Computed values

crystal	symmetry	method	electronic DOS at the Fermi energy [per eV per atom]
Ba2Pt4CuAs3	P-4m2	r2SCAN meta-GGA	0.46
LaSc5In6	Immm	r2SCAN meta-GGA	0.57
Y3MnCo8	R3m	r2SCAN meta-GGA	0.82
Ru2RhGa3	Cmmm	r2SCAN meta-GGA	0.53